Simulation summary

1. AlNaSi (P4/nmm): r2SCAN absorption of a small sphere in water (400 to 700 nm) 2.7 μm²/μm³, absorption of a small sphere in water (700 to 1350 nm) 1.1 μm²/μm³
2. TmPt2B (P6222): r2SCAN absorption of a small sphere in water (400 to 700 nm) 14 μm²/μm³, absorption of a small sphere in water (700 to 1350 nm) 4.6 μm²/μm³
3. Sn2Au3Pd4 (C2/m): r2SCAN absorption of a small sphere in water (400 to 700 nm) 23 μm²/μm³, absorption of a small sphere in water (700 to 1350 nm) 4.5 μm²/μm³
4. AlZr6P2 (P-62m): r2SCAN absorption of a small sphere in water (400 to 700 nm) 16 μm²/μm³, absorption of a small sphere in water (700 to 1350 nm) 3.2 μm²/μm³
5. Sn2CoHf6 (P-62m): r2SCAN absorption of a small sphere in water (400 to 700 nm) 15 μm²/μm³, absorption of a small sphere in water (700 to 1350 nm) 5.1 μm²/μm³
6. Pt12ZrY3 (P4/mmm): r2SCAN absorption of a small sphere in water (400 to 700 nm) 7.6 μm²/μm³, absorption of a small sphere in water (700 to 1350 nm) 3.7 μm²/μm³
7. Sn2Ni3As2 (R-3m): r2SCAN absorption of a small sphere in water (400 to 700 nm) 12 μm²/μm³, absorption of a small sphere in water (700 to 1350 nm) 4.5 μm²/μm³
8. GaIrRuSi (F-43m): r2SCAN absorption of a small sphere in water (400 to 700 nm) 13 μm²/μm³, absorption of a small sphere in water (700 to 1350 nm) 6.9 μm²/μm³
9. Cu4MgSc2Y (R-3m): r2SCAN absorption of a small sphere in water (400 to 700 nm) 27 μm²/μm³, absorption of a small sphere in water (700 to 1350 nm) 6.0 μm²/μm³
10. 1T-vanadium disulfide (P-3m1): r²SCAN+rVV10 absorption of a small sphere in water (400 to 700 nm) 16 μm²/μm³, absorption of a small sphere in water (700 to 1350 nm) 5.6 μm²/μm³
11. PrAu2Al2 (P4/nmm): r2SCAN absorption of a small sphere in water (400 to 700 nm) 22 μm²/μm³, absorption of a small sphere in water (700 to 1350 nm) 5.7 μm²/μm³
12. Ga4Sc3 (I4/mmm): r2SCAN absorption of a small sphere in water (400 to 700 nm) 17 μm²/μm³, absorption of a small sphere in water (700 to 1350 nm) 6.4 μm²/μm³
13. Ca5In6 (Immm): r2SCAN absorption of a small sphere in water (400 to 700 nm) 26 μm²/μm³, absorption of a small sphere in water (700 to 1350 nm) 4.9 μm²/μm³
14. InPtPd (C2/m): r2SCAN absorption of a small sphere in water (400 to 700 nm) 18 μm²/μm³, absorption of a small sphere in water (700 to 1350 nm) 5.1 μm²/μm³
15. ZnCu2MgSr2 (Ibam): r2SCAN absorption of a small sphere in water (400 to 700 nm) 33 μm²/μm³, absorption of a small sphere in water (700 to 1350 nm) 4.4 μm²/μm³
16. Ag3Y2 (Fdd2): r2SCAN absorption of a small sphere in water (400 to 700 nm) 35 μm²/μm³, absorption of a small sphere in water (700 to 1350 nm) 4.4 μm²/μm³
17. IrRh4Y2B4 (Fmmm): r2SCAN absorption of a small sphere in water (400 to 700 nm) 16 μm²/μm³, absorption of a small sphere in water (700 to 1350 nm) 4.3 μm²/μm³
18. Ga5AgTi4 (P4/mmm): r2SCAN absorption of a small sphere in water (400 to 700 nm) 13 μm²/μm³, absorption of a small sphere in water (700 to 1350 nm) 5.3 μm²/μm³
19. Pd3Zr7 (P63mc): r2SCAN absorption of a small sphere in water (400 to 700 nm) 15 μm²/μm³, absorption of a small sphere in water (700 to 1350 nm) 4.2 μm²/μm³
20. Zn4AuCa2Si3 (P-4m2): r2SCAN absorption of a small sphere in water (400 to 700 nm) 11 μm²/μm³, absorption of a small sphere in water (700 to 1350 nm) 7.9 μm²/μm³
21. BaCa3Rh (Imm2): r2SCAN absorption of a small sphere in water (400 to 700 nm) 36 μm²/μm³, absorption of a small sphere in water (700 to 1350 nm) 8.7 μm²/μm³
22. Ag2ZrSc3 (P4/mmm): r2SCAN absorption of a small sphere in water (400 to 700 nm) 23 μm²/μm³, absorption of a small sphere in water (700 to 1350 nm) 6.2 μm²/μm³
23. SnAl4Au3La2 (P-4m2): r2SCAN absorption of a small sphere in water (400 to 700 nm) 15 μm²/μm³, absorption of a small sphere in water (700 to 1350 nm) 6.3 μm²/μm³
24. Al4Mg8Ba (I4/mmm): r2SCAN absorption of a small sphere in water (400 to 700 nm) 9.3 μm²/μm³, absorption of a small sphere in water (700 to 1350 nm) 2.5 μm²/μm³
25. RhCaAs2 (P4/nmm): r2SCAN absorption of a small sphere in water (400 to 700 nm) 22 μm²/μm³, absorption of a small sphere in water (700 to 1350 nm) 4.5 μm²/μm³
26. CoMnAs (P-62m): r2SCAN absorption of a small sphere in water (400 to 700 nm) 15 μm²/μm³, absorption of a small sphere in water (700 to 1350 nm) 5.5 μm²/μm³
27. LaZn2 (Imma): r2SCAN absorption of a small sphere in water (400 to 700 nm) 18 μm²/μm³, absorption of a small sphere in water (700 to 1350 nm) 5.0 μm²/μm³
28. Ti2TaMo3 (Cmmm): r2SCAN absorption of a small sphere in water (400 to 700 nm) 14 μm²/μm³, absorption of a small sphere in water (700 to 1350 nm) 4.1 μm²/μm³
29. Cu2RuMg8 (Immm): r2SCAN absorption of a small sphere in water (400 to 700 nm) 15 μm²/μm³, absorption of a small sphere in water (700 to 1350 nm) 4.3 μm²/μm³
30. Pd7InBi2 (I4/mmm): r2SCAN absorption of a small sphere in water (400 to 700 nm) 18 μm²/μm³, absorption of a small sphere in water (700 to 1350 nm) 3.8 μm²/μm³
31. La2Pt4B (P21/m): r2SCAN absorption of a small sphere in water (400 to 700 nm) 15 μm²/μm³, absorption of a small sphere in water (700 to 1350 nm) 4.9 μm²/μm³
32. Ta4CuTe4Se4 (F-43m): r2SCAN absorption of a small sphere in water (400 to 700 nm) 8.0 μm²/μm³, absorption of a small sphere in water (700 to 1350 nm) 9.8 μm²/μm³